- ordered Sn₀.₅Ge₀.₂₅Si₀.₂₅ in R3m, rhombohedral: DFT-HSE06 calculated VBM–CBM gap 0.00 eV
- dititanium nitride in P3̄m1, trigonal, +2.4% shear deformation between [112̄0] and [11̄00]: DFT-HSE06 DOS near E_F (about ±0.2 eV) 0.676 states/eV per atom, average Fermi velocity 3.137 10⁵ m/s, total energy per atom referenced to zero strain 4.019 meV/atom, shear stress 4.244 GPa
- ordered Mg₀.₂Cd₀.₈Te in I4̄m2, tetragonal, biaxially strained by -3% in the (001) plane: DFT-HSE06 calculated VBM–CBM gap 1.78 eV
- BaPd2Sn2 in C2/m, +1.6% uniaxial strain along [100]: DFT-PBEsol average volume per atom 24.6 Å³/atom